According to DFT-r2SCAN, a Ga atom (bonded to 4 O; 2.97 Å from the defect) at an O vacancy (charge +2; the missing O was bonded to 1 Ga and 3 Zn; nearest metals Zn at 2.3 Å, Zn at 2.4 Å, Zn at 2.6 Å, Ga at 3.0 Å and Zn at 3.4 Å) in amorphous In-Ga-Zn oxide (In:Ga:Zn = 2:1:3) (remark: such values missed their lab check; a learned potential made the glass) has a ⁷¹Ga quadrupolar coupling constant C_Q of 15.1 MHz and an EFG asymmetry parameter η of 0.69. According to TASK on r²SCAN+rVV10 geometries, 2H-WS2 (P63/mmc) containing 2.3×10²¹ cm⁻³ substitutional Cl_S defects (6.25% of S sites) (bulk layered crystal, periodic array of neutral dopants, at the undoped r2SCAN+rVV10 lattice, site symmetry 3m, no spin-orbit coupling) (remark: not checked against measurements; another form is close in energy, and other methods may prefer it; its carriers are neither clearly free nor bound; the conduction band edge is ill-defined) has a ΔE_C on doping, lowest sublevel of the split edge of -0.480 eV, a CB-edge spectral weight in the lowest split level of 19 %, a doping-induced energy shift of the second level from the bottom of the split CB edge manifold of -0.188 eV, a spectral weight carried by the second-lowest level arising from the conduction-band-edge splitting of 31 %, an energy shift upon doping of the third-lowest level of the split conduction band minimum of -0.067 eV and a spectral weight of the third-lowest CBM-derived level of 30 %. According to optB88-vdW//rev-vdW-DF2, the reaction Ru(chd)(CO)3* + O* → Ru(cyclo[CH2CHCHCHCHCH])(CO)3* + OH* on Ru(10-15) (chd: 1,3-cyclohexadiene) (remark: the same calculation in rev-vdW-DF2 missed its lab check; the barrier may be far too high, as the path may not begin at the reactant's lowest pose) has an E_TS − E_IS, with the reactants adsorbed separately as the initial state of 1.90 eV. According to HSE06 ΔSCF on r²SCAN+rVV10 geometries, a surface Zr atom (bonded to 6 O, and to F of the adsorbate; 1.1 Å below the adsorbate-free surface's top heavy atom; one of 2 alike) beside intact adsorbed hexafluorobutadiene on clean (-111) face of ZrO2 in the monoclinic phase (coverage 0.75 per nm²) (remark: its lab check passed, but had no case like this; its calibration, in a metal, may not carry over; at best metastable, as a reacted form is lower; less sure for a transition metal in a compound) has a BE(Zr 3d5/2) relative to E_vac of the surface prior to adsorption (single-line experimental calibration) of 186.93 eV. According to DFT (LDA), tetragonal (P42/nmc) Hf0.5Zr0.5O2 with Al on 6.25% of the cation sites and Cl on 3.12% of the anion sites (stress-free, one quasi-random Hf15Zr15Al2O62Cl2 cell) (remark: the same calculation in r2SCAN+rVV10 missed its lab check) has a ΔE relative to the polar Pca2_1 phase of 20.5 meV per formula unit. According to PBEsol on HSE06 geometries, the S-In pair (S_{Ge}–In_{Ge}) in Ge (at the measured lattice, charge 0, spin 1/2, about C3v symmetry, nucleus: In with 3 Ge at 2.56 Å and 1 S at 2.65 Å, part of the defect, 4.03 Å from the atom with the most spin) (remark: the cell is far too small for this state; sensitive to the k-mesh; rough, as it's sensitive to the k-mesh; the isotropic part lacks core polarization) has an isotropic hyperfine coupling constant a_iso for ¹¹⁵In of 52.5 MHz and an anisotropic ¹¹⁵In hyperfine interaction constant b (A∥ = a + 2b) of 1.64 MHz. At the HSE06 ΔSCF on r²SCAN+rVV10 geometries level, a Si atom (bonded to 4 Cl, and to O of the surface) of intact adsorbed SiCl4 on hydroxylated m-HfO2(001) at a bridging OH coverage of 7.6 nm⁻² (coverage 0.95 per nm²) (remark: its lab check passed, but had no case like this) shows a BE(Si 2p3/2) relative to E_vac of the surface prior to adsorption (single-line experimental calibration) of 108.75 eV. According to binary-encounter-Bethe (BEB) theory on G0W0 levels//ωB97X-D3(BJ), gaseous TaOBr2 (name: dibromooxotantalum) (remark: not checked against measurements) has a total electron impact ionisation cross-section at 10 eV of 0.0841 Å², a total electron impact ionisation cross-section at 12 eV of 0.418 Å², a total electron impact ionisation cross-section at 15 eV of 2.66 Å², a total electron impact ionisation cross-section at 20 eV of 6.24 Å², a total electron impact ionisation cross-section at 30 eV of 10.5 Å² and a total electron impact ionisation cross-section at 50 eV of 13.6 Å². At the DFT-HSE06 level, a Cr dopant on an Al site (Cr_{Al}) in AlN (aluminum nitride) (charge +1, spin 1, about C3v symmetry, nucleus: Cr with 4 N at 1.86 to 1.89 Å, part of the defect and with the most spin) (remark: not checked against measurements) shows a ⁵³Cr quadrupole coupling constant of -0.28 MHz. At the r²SCAN+rVV10//rev-vdW-DF2 level, the reaction Mo(CH2CHCH2)Cp(CO)2(g) + 7 N2H4(g) → Mo(s) + CH3CHCH2(g) + 5 HCN(g) + 2 CO(g) + 9 NH3(g) (remark: this method missed its lab check, putting depositions too far uphill) shows a reaction energy without zero-point or thermal corrections of -1.21 eV, a reaction free energy at 200 °C with each gas at 1 bar of -8.87 eV, a reaction free energy at 300 °C with each gas at 1 bar of -10.29 eV and a reaction free energy at 400 °C with each gas at 1 bar of -11.69 eV. According to optB88-vdW//rev-vdW-DF2, Ni(tmeda)Cl2* + Al(C2H5)2* → Ni(tmeda)Cl* + Al(C2H5)2Cl* on Al-terminated NiAl(100) (tmeda: tetramethylethylenediamine) (remark: this method puts whole depositions too far uphill) has a reaction energy with each species adsorbed separately of -0.09 eV. According to rev-vdW-DF2, the band of the Si-O stretch of OH bonded to Si (mixed with the bend of OH bonded to Si; motion of the slab's own bonds; the lower in wavenumber of 2 such; one mode per cell) at the reacting site before the step O-MoOCl3* + H → O-MoOCl2* + HCl (earlier: MoOCl4 binds at O-H and loses Cl as HCl) on α-cristobalite SiO2(101) with 4.9 single silanols per nm² (1.6 nm² cell) (remark: not checked against measurements; less sure, as it couples to atoms that were held) has an IR intensity per cell from the dynamic dipole normal to the surface of 4.7 km/mol. According to DFT-r2SCAN, Sn_In near the a-HfO2/a-In3GaZn2O8 interface (2.4 Å into the amorphous In3GaZn2O8 from interface 2, at a site bonded to 6 O, Fermi level at the VBM of amorphous In3GaZn2O8, against grey Sn and tetragonal In) (remark: one site in one model; not checked against measurements) has a defect formation energy in charge state +1 of -1.51 eV. According to r²SCAN+rVV10//rev-vdW-DF2, SiCl2F2 adsorbed on the Co/Si termination of CoSi2(110) (remark: the same calculation in rev-vdW-DF2 missed its lab check) has a ΔE_ads (negative for stable adsorption) of -0.42 eV and a formation energy w.r.t. HF(g) + SiH4(g) + HCl(g) + H2(g) of -4.84 eV. According to PBE0-D3(BJ)/SMD//B3LYP-D4, the aqueous cleavage of the Si-Si bond of Si(OH)3-SiH2PH2 (a cluster model of phosphorus-doped silicon) by HF2⁻ (3 further explicit waters, etchant at 1 mol/L, associative path) (remark: this method missed its lab check; the change with temperature is unreliable) has a decadic logarithm of the Eyring–Polanyi rate per bond in s⁻¹ at 80 °C with etchant at 1 mol dm⁻³ of 2.6. At the DFT-r2SCAN level, B on Si's site next to interstitial O in 4H-SiC (space group P63mc) (4H polytype, charge -1, Cs symmetry, local vibrational mode: the highest of 5, shared by the defect's O and B) shows a harm. freq. of 1224 cm⁻¹, a harmonic local-mode frequency with boron-10 substituted for the defect's boron-11 atom of 1235 cm⁻¹, a harmonic LVM frequency with the defect's ¹⁶O replaced by ¹⁸O of 1185 cm⁻¹ and a harmonic vibrational frequency with carbon-13 substituted for carbon-12 at a neighbouring site 1.42 Å from the defect's oxygen atom of 1213 cm⁻¹. According to r²SCAN on r²SCAN+rVV10 geometries, a free-standing (101) film of 6 cation layers cut from tetragonal (P42/nmc) Hf0.5Zr0.5O2 (indexed on a 3.6 × 3.6 × 5.2 Å cell, Hf and Zr in alternate planes, bare, doped with 1 Zn for Hf and 1 O vacancy per 45 Å² cell, dopants in the outermost cation layer) (remark: the same calculation in r2SCAN+rVV10 missed its lab check; the doped film is only metastable; the doped film is only metastable with the dopants in the middle; includes a rearrangement of a face with the dopants in the middle) has a segregation energy relative to the film midplane, with E_seg < 0 meaning segregation is favourable of -0.993 eV per Zn. At the HSE06 (relaxed in HSE06) level, hydrogen interstitial defect in a-In-Si-O, In/Si = 14/1 (remark: a learned potential made the glass; not checked against measurements) shows a σ of the lowest one-hop proton barrier to another O over sites, charge +1 of 0.14 eV. At the r²SCAN on r²SCAN+rVV10 geometries level, a Cl atom (bonded to Ga of the surface; accepting an H bond from O) of reacted SiMe3Cl (split into C3H10OSi (with OH from the slab, with no bond to the surface) and Cl (on Ga)) on GaN(10-10) slab with each top Ga terminated by a single OH and each top N by a single H (coverage 1.01 per nm²) (remark: other products may be lower) shows a Bader charge on Cl in the ground state of -0.63 e, a Bader charge of Cl with the core hole (hole charge included) of 0.08 e and a change in adsorbate Bader electron population from the ground state to the core-hole state (overestimates electron transfer) of 0.25. At the DFT-r2SCAN level, an O atom (bonded to 2 Ga and 1 Zn; 2.81 Å from the defect) at an O vacancy holding two H (charge 0; as two H on metals; the missing O was bonded to 2 Ga and 2 Zn; nearest metals Zn at 1.7 Å, Ga at 2.0 Å, Ga at 2.2 Å, Zn at 2.4 Å and Zn at 3.5 Å) in a-Ga-Zn-O (cation ratio Ga:Zn = 2:1) (remark: such values missed their lab check; a learned potential made the glass; the sign means little, as η is near 1) shows a ¹⁷O quadrupolar coupling constant C_Q of 4.95 MHz and an EFG asymmetry parameter η of 0.90. According to r²SCAN+rVV10, a neutral Se atom on As's site in (111)B-oriented GaAs with a clean 2×2 surface (1.66 nm² cell) (remark: includes a rearrangement of the surface; its electronic state is in doubt) has a bond length averaged over all bonds from a third-atomic-layer Se atom to the host lattice of 2.52 angstrom. According to optB88-vdW//rev-vdW-DF2, the step in which adsorbed cyclo[C(CH3)(SiCl2)CHCHCHCH] gives up Cl to the Si-terminated ZrSi2(021) surface (axes c < a < b), leaving cyclo[C(CH3)(SiCl)CHCHCHCH]* (remark: the same calculation in rev-vdW-DF2 missed its lab check) has an activation energy from the adsorbed reactant of 0.38 eV. According to r²SCAN ΔSCF on r²SCAN+rVV10 geometries, a Si atom (bonded to 2 H and 2 N, and to N of the surface) of intact adsorbed SiH2(NHtBu)2 on clean β-Si3N4(0001) surface (coverage 0.67 per nm²) (remark: its lab check passed, but had no case like this; the surface is metastable, as it has a lower form; partly dissociated, with a bond stretched by over 18%; at best metastable, as a reacted form is lower) has a BE(Si 2p3/2) relative to E_vac of the surface prior to adsorption (single-line experimental calibration) of 106.69 eV, a Si 2p3/2 BE shift from the substrate signal of -0.12 eV, an initial-state contribution to the Si 2p3/2 core-level shift relative to the substrate peak of -0.21 eV and a Si 2p3/2 final-state shift vs. the substrate line of 0.09 eV. At the rev-vdW-DF2 level, NiCl2/Si-terminated NiSi2(111) with an Cl precoverage of 8.7 nm⁻² (1.15 nm² cell) (remark: the surface itself rearranges) shows a net charge of the adsorbed species by Bader analysis of -1.27 e, a ΔΦ_ads of -0.15 eV and a wavenumber of the stiffest harmonic adsorbate mode of 319 cm⁻¹.